Simulation summary

We ran r2SCAN+rVV10 on a surface O atom (bonded to Si, and to Si of the adsorbate; 0.4 Å below the adsorbate-free surface's top heavy atom) beside the adsorbed product of the step O-SiH2I* + H2O → O-SiH2(OH)* + HI (earlier: SiH2I2 binds at O-H and loses I as HI) on SiO₂ (amorphous, 4.1 surface OH per nm²) (coverage 0.69 per nm²) (remark: one small patch, and a learned potential made the glass; the surface is metastable, as it has a lower form; the product may have lower forms) and found that its bond distance R(O–Si) is 1.61 angstrom and its interatomic distance of the O-Si bond (substrate to adsorbate) is 1.64 angstrom.

We ran r2SCAN+rVV10 on a surface O atom (bonded to Si, and to Si of the adsorbate; level with the adsorbate-free surface's top heavy atom) beside the adsorbed product of the step O-H* + SiMe3(NMe2) → O-SiMe3* + HNMe2 on OH-terminated Si(111) (one OH per surface Si atom) (coverage 0.87 per nm²) (remark: an idealized termination; the product may have lower forms) and found that its bond distance R(O–Si) is 1.63 angstrom and its interatomic distance of the O-Si bond (substrate to adsorbate) is 1.65 angstrom.